First-principles data

Q: What does r²SCAN+rVV10 give for NaRbS [P42/mmc] (remark: doubtful: it includes the strain energy of another functional's geometry)?
A: The ΔHf is -1.13 eV per atom.

Q: What does r2SCAN give for BaPtSi3 [I4mm]?
A: The ΔHf is -0.64 eV per atom.